Calculated properties

Pca2_1 Hf0.5Zr0.5O2(111) ferroelectric capacitor with Ir(111) electrodes under short-circuit boundary conditions, 6 cation planes thick, ordered alloy, fcc Ir strained to fit the film, abrupt single-domain model, polarization counted from cubic fluorite, with 1/2 O added for each outermost cation at its top interface, polarized away from the top interface by PBEsol with a finer k-mesh on r2SCAN+rVV10 geometries (remark: the same calculation in HSE06 missed its lab check) → electron barrier (interface that the polarization points away from) 2.51 eV, electron barrier (interface that the polarization points toward) 2.00 eV, hole barrier (interface that the polarization points away from) 1.48 eV, hole barrier (interface that the polarization points toward) 1.99 eV
short-circuited TiN(111)/Hf0.5Zr0.5O2(001)/TiN(111) capacitor with a polar Pca2_1 film and Ti-terminated electrodes, 8 cation planes thick, ordered alloy, rock-salt TiN strained to fit the film, abrupt single-domain model, polarization counted from cubic fluorite, with 1/2 O added and 1/2 H added for each outermost cation at its top interface, polarized away from the top interface by r2SCAN+rVV10 (remark: the same calculation in HSE06 missed its lab check; the film became distorted at an interface) → electron barrier (interface that the polarization points away from) 0.78 eV, electron barrier (interface that the polarization points toward) 0.35 eV, hole barrier (interface that the polarization points away from) 3.80 eV, hole barrier (interface that the polarization points toward) 4.23 eV